We ran DD-r2SCAN on an Al-for-Hf substitution (Al_Hf) in ordered Hf₀.₅Zr₀.₅O₂ in Pc, no. 7 (ordered phase of the alloy, minimum-energy defect configuration at each q) (remark: not checked against measurements) and found that its lowest principal value of the force dipole tensor at defect charge q = -1, Fermi level at the top of the valence band (positive when it dilates the crystal) is -7.3 eV, its median eigenvalue of Pij for q = -1 and EF = Ev (positive = lattice expansion) is -5.9 eV and its maximum eigenvalue of the elastic dipole tensor Pij for q = -1 and EF = E_VBM (positive = expansive) is 3.2 eV.
When CrGa₄ in Im-3m, no. 229 (r2SCAN lattice parameters and atomic positions) is calculated with r2SCAN + Boltzmann transport with a constant relaxation time (remark: this method missed its lab check on Hall coefficients for a constant mean free path; the mean Hall coefficient's sign depends on the scattering that is assumed; may not be converged), the normal Hall coefficient at 295 K (low field, negative for n-type conduction) is -4.90 ×10⁻¹⁰ m³/C.
When the removal of one surface atom as MoCl3(g) on clean Mo(110) surface after uptake of 14.3 Cl atoms/nm² (0.84 nm² supercell) is calculated with rev-vdW-DF2//r2SCAN+rVV10 (remark: not checked against measurements; a rebuilt layer, which a real surface needn't reach; an upper bound), the energy cost of removal at the easiest site found, with any ligands abstracted from the surface is 1.21 eV.
When the gas-phase ion-pair formation e⁻ + SiCl2(OH)2 → SiCl2(OH)⁺ + OH⁻ + e⁻ is calculated with B2GP-PLYP-D3(BJ)//ωB97X-D3(BJ) (remark: not checked against measurements), the thermodynamic threshold energy at 0 K is 11.34 eV.
We ran transition-state theory on rev-vdW-DF2//r2SCAN+rVV10 on NH3 adsorbed on a full inhibitor layer of acetic acid (bound by AcOH → C2H3O2* + ½ H2; 6.7 per nm²) on bare Cu(111) (1.48 nm² cell, gas at 10 Pa) (remark: r2SCAN+rVV10 missed its lab check on layers' densities and losses; includes a rearrangement of the surface) and found that its log10 of the equilibrium fractional coverage by the intact molecule at 250 °C, ignoring reactions is -10.6.
We ran r2SCAN meta-GGA on a substrate-free layer, 2.87 nm thick, parallel to the (100) plane of NiSi₂ in Fm-3m, no. 225 (21 atomic layers thick, Si-terminated top and bottom, current in the [011] direction at 300 K, site-projected within atomic spheres) and found that its proportion of the total ballistic conductance G_bal in atomic plane 7 from the top (a plane of silicon) is 2.7 %, its proportion of the total ballistic conductance G_bal in atomic plane 8 from the top (a plane of nickel) is 5.2 %, its proportion of the total ballistic conductance G_bal in atomic plane 9 from the top (a plane of silicon) is 3.1 %, its proportion of the total ballistic conductance G_bal in atomic plane 10 from the top (a plane of nickel) is 6.0 % and its proportion of the total ballistic conductance G_bal in atomic plane 11 from the top (a plane of silicon) is 3.2 %.
When a free-standing (101) slab of polar orthorhombic (Pca21) HfO₂ with 6 cation layers (polar c axis, 1 O²⁻ moved from the negative face to the positive face per 1×2 surface supercell of 73 Å²) is calculated with r2SCAN+rVV10 (remark: not checked against measurements), the (d_1,2 − d_bulk)/d_bulk for cation planes numbered from the +P face is -12.2 %, the (d_2,3 − d_bulk)/d_bulk for cation planes numbered from the +P face is 4.8 %, the (d_3,4 − d_bulk)/d_bulk for cation planes numbered from the +P face is -2.4 %, the (d_4,5 − d_bulk)/d_bulk for cation planes numbered from the +P face is 1.7 % and the (d_5,6 − d_bulk)/d_bulk for cation planes numbered from the +P face is -7.0 %.
We ran LC-ωPBE-D3(BJ)/SMD//B3LYP-D4 on aqueous-phase scission of the aluminum–oxygen bond in Al(OH)₂(H₂O)-OAl(OH)₂(H₂O) (a molecular model for Al₂O₃) by H₂O₂ (whose oxygen–oxygen bond stays intact) (1 M etchant, 3 more waters treated explicitly, bond from the metal to the incoming group forms first) (remark: this method missed its lab check; includes the metal's uptake of water; the metal may hold too few waters; forms with a further bridge, which can be much lower, were left out) and found that its ΔG of the reactant complex vs. separated reactants (25 °C) is -2.5 kJ mol⁻¹, its ΔG‡(TS1) vs. separated reactants (Al–O formation, 25 °C) is 2.4 kJ mol⁻¹, its G(first intermediate) − G(separated reactants) at 25 °C (intermediate with the bond intact and a new non-water group on the metal) is -1.7 kJ mol⁻¹, its ΔG of TS2 vs. separated reactants (H transfer, 25 °C) is 20.2 kJ mol⁻¹, its Gibbs energy of the 2nd intermediate with respect to the infinitely separated reactants at 25 °C (bond retained, new group other than water coordinated to the metal) is 10.0 kJ mol⁻¹ and its relative Gibbs energy of TS3 (Al-O scission, 25 °C, separated reactants = 0) is 52.8 kJ mol⁻¹.
When O vacancy near the amorphous ZrO₂/amorphous Al₂O₃ interface (d = 1.8 Å into a-ZrO₂ from interface 1, 4 Zr nearest neighbors, EF − EV(a-ZrO₂) = 0, O₂-molecule chemical potential) is calculated with HSE06 hybrid DFT (remark: one site in one model; a lower structure may be missing; not checked against measurements), the formation energy of the +2 charge state is -3.45 eV.
We ran ωB97M-V//ωB97X-D3(BJ) on the gas-phase dissociation GaEt2Cl⁺ → GaEtCl⁺ + C2H5 (remark: not checked against measurements) and found that its dissociation energy D_0 is 1.04 eV.
When the reaction SiCl2F2* → SiClF2* + Cl* on Si-terminated CoSi2(111) is calculated with harmonic transition-state theory on RPBE//rev-vdW-DF2 (remark: the reactant is unbound in this method, so this means little), the log₁₀ of the forward rate constant kf (s⁻¹) at 200 °C is -1.6, the log₁₀ of the forward rate constant kf (s⁻¹) at 300 °C is 0.8 and the log₁₀ of the forward rate constant kf (s⁻¹) at 400 °C is 2.5.
We ran r2SCAN with semicore states on an O atom (bonded to 3 In at 2.05 to 2.12 Å) in InGaZnO₄ (amorphous, low density, 4.75 g/cm³) (quenched structure 8, no defects) (remark: such values missed their lab check; a learned potential made the glass) and found that its ¹⁷O NMR quadrupolar coupling parameter C_Q is 4.49 MHz.
We ran r2SCAN+rVV10 on GaMe3 adsorbed on bare Si0.5Ge0.5(100), with buckled dimers (p(2×2)) (coverage 0.82 per nm², reacted: split into GaC2H6 (on Ge) and CH3 (on Si), 1 Ga-C bond opened) (remark: one random arrangement of the alloy) and found that its closest bonding distance of adsorbate Ga to surface Ge is 2.42 angstrom and its closest bonding distance of adsorbate C to surface Si is 1.88 angstrom.
We ran RPBE-D3(0) on r2SCAN+rVV10 geometries on one O atom + free-standing SV graphene (one C vacancy) (remark: r2SCAN+rVV10 missed the one such barrier measured; the top is no saddle, but the path's highest minimum; only between two bound sites, not for getting free; leaving the opening costs more; partly strain, at r2SCAN+rVV10's lattice constant) and found that its barrier to cross the sheet from the site where it first adsorbs is 0.00 eV.
When a Ga-for-Ti substitution (Ga_Ti) in ordered PbZr₀.₅Ti₀.₅O₃ in R3m, no. 160 is calculated with r2SCAN meta-GGA (remark: this charge state isn't settled), the shortest Ga–O bond length, q = +3 is 1.90 angstrom, the Δr(Ga) from the lattice site, q = +3 is 0.29 angstrom, the shortest Ga–O bond length, q = -1 is 1.96 angstrom and the Δr(Ga) from the lattice site, q = -1 is 0.05 angstrom.
We ran r2SCAN meta-GGA on an In atom (bonded to 6 O; 3.58 Å from the defect) at interstitial H (charge -1; as H on metal; nearest metals In at 1.9 Å, In at 2.0 Å, Ga at 2.8 Å, In at 3.0 Å and In at 3.1 Å) in amorphous oxide with a metal composition of In:Ga:Zn = 4:1:1 (remark: not checked against measurements; a learned potential made the glass; usually not the lowest form at this charge; without the cell's charged background, about 0.2 eV higher per unit of positive charge; with the core hole its sign may differ) and found that its In 1s BE shift (initial state only) vs. mean In BE of the defect-free film is -0.29 eV and its initial-state In 1s core-level shift (CLS) from the same atom's binding energy in the pristine structure is -0.30 eV.